Calculated properties

Cd2Zn3Te5 [I-4m2] by DFT (PBEsol) → hole effective mass (harmonic mean over directions) 0.165 m₀, modulus of rigidity (Hill average) 19.05 GPa, E_VRH 50.29 GPa, C11 76.15 GPa, C12 24.15 GPa